C₈Si₇Sn (P3m1, #156), [0001], [11̄00] shear strain component = +4.5% by LDA → theoretical minimum direct energy gap 2.344 eV